DFT results

At the PBE level, a (110)-oriented zinc blende SiGe surface (H-terminated 6.0 Å slab) shows an electron affinity χ of 3.19 eV.

According to HSE06, Pt4TeS3Se4 [P3] (remark: doubtful: the k-mesh, or the interpolation on it, may be too coarse) has a calculated HOMO-LUMO gap of 0.165 eV.

At the PBE level, Ta₂O₅ [Cmmm, no. 65] (remark: doubtful: it includes the strain energy of another functional's geometry) shows a ΔE_f of -2.80 eV per atom. In experiments on Ta2O5 (phase not stated), the formation enthalpy is -2090.9 kJ/mol (298 K).

At the r2SCAN0 level, Cl substituting for Se (site 3 of 4) in AlGaP2Se8 [C2] (12.5% Cl) (remark: doubtful) shows a calculated largest spacing between adjacent energy levels near the Fermi level of 1.840 eV.

According to HSE06@PBE, a (010)-oriented BaSeS surface [Cc, no. 9] (4.8 Å slab) has a calculated minimum vertical band gap of 2.803 eV.

At the PBEsol level, InAl₄GaN₆ [Cm, no. 8] shows a ΔE_f of -1.04 eV per atom.

At the PBEsol level, a (100)-oriented Ti₂Mo₂CN surface [I4̄m2, no. 119] (8.4 Å slab) shows a surface energy σ of 2.18 J/m2.

According to PBE, a (001)-oriented HfSnO₄ surface [P2/c, no. 13] (10.6 Å slab) has an average nearest-neighbor distance ⟨d_NN⟩ of 2.065 Å, a film thickness (nucleus to nucleus) of 8.915 Å and a minimum atomic pair distance r_min of 2.061 Å.

At the PBEsol level, C substituting for N (CN) in ScInN₂ [R3̄m, no. 166] (1/14 substitution) (remark: doubtful: the moment doesn't fit the electron count, so bands are partly filled on this k-mesh) shows a net spin magnetization integrated over the cell of 0.701 μ_B and a largest atomic spin magnetic moment of 0.133 μ_B.

According to PBEsol+D3(BJ), a neutral Na-site vacancy (VNa) (12-fold site) in Na₂Be₃S₄ [P6̄m2, no. 187] (27-atom cell, chemical potentials of the pure elements) (remark: doubtful: it includes the strain energy of another functional's geometry) has a defect formation enthalpy ΔH_f of 3.34 eV.

At the PBE level, a neutral interstitial C atom (Cᵢ) in Ta₅NbN₆ [Pm, no. 6] (24-atom cell, chemical potentials of the pure elements) (remark: doubtful: it includes the strain energy of another functional's geometry) shows a defect formation enthalpy ΔH_f of 2.94 eV.

According to LDA, a (101̄0)-oriented CoNi₂Al₃ surface [P3̄m1, no. 164] (3.5 Å slab) has an electronic density of states near the Fermi level (within about 0.2 eV) of 0.589 states/eV per atom.

According to PBE+D3(BJ), a sheet of GaS [R3m, no. 160] (N = 2 layers) has a calculated minimum vertical band gap of 2.156 eV. When bulk GaS (phase not stated) is measured, the smallest direct gap is 3.05 eV (single crystal, 77 K).

At the MACE-MPA-0+D3(BJ) (machine-learned potential) level, a neutral In-site vacancy (VIn) (site 2 of 2) in c-In₂O₃ (supercell of 40 atoms, under oxygen-rich conditions) shows a defect formation enthalpy ΔH_f of 3.63 eV.

At the PET-OMat-S (machine-learned potential) level, a neutral Ru-on-Ni antisite defect (RuNi) in Ru₃Ni [P6̄m2, no. 187] (+1% biaxial (0001) strain, 36-atom supercell, Ru-rich conditions) shows a defect formation enthalpy ΔH_f of 0.18 eV.

According to r2SCAN+D3(BJ), a (101)-oriented Th₂Cu surface [I4/mcm, no. 140] (4.4 Å slab) has a workfunction of 3.11 eV.

At the rev-vdW-DF2 level, a sheet of beta-GaSe (N = 2 layers) shows an electron affinity χ of 4.26 eV. Measurements on GaSe (phase not stated) find an electron affinity of 3.35 eV.

At the PBEsol level, a neutral Si-on-Ge antisite defect (SiGe) in Si₂GeC [P4̄m2, no. 115] (calculated in a cell of 32 atoms) shows an electronic density of states near the Fermi level (within about 0.4 eV) of 0.199 states/eV per atom.

According to PBE, the (11-20) surface of ZnSnN2 [R3m] (5.1 Å film) has an ionization potential (IP) of 5.25 eV.

At the r2SCAN level, Ca₃Ag₃AsP₂ [P6̄2m, no. 189] shows a cell volume per atom of 20.4 Å3/atom.

According to PBE, a (001)-oriented ε-FeSi surface (6.7 Å slab) (remark: doubtful) has a surface energy σ of 2.37 J/m2.

According to PBE+D3(BJ), a neutral S-site vacancy (VS) in In₄Te₂SeS [P3m1, no. 156] (calculated in a cell of 32 atoms) has a mean outward relaxation of the nearest neighbours around the defect of -0.260 Å and a maximum host-atom displacement of 0.279 Å.

According to PBEsol, a (112̄0)-oriented CdHg₄Te₅ surface [R3m, no. 160] (6.9 Å slab) has an electron affinity χ of 4.11 eV.

According to PBE+D3(BJ), BiSbSeTe₂ [R3m, no. 160] has an incompressibility of 39 GPa.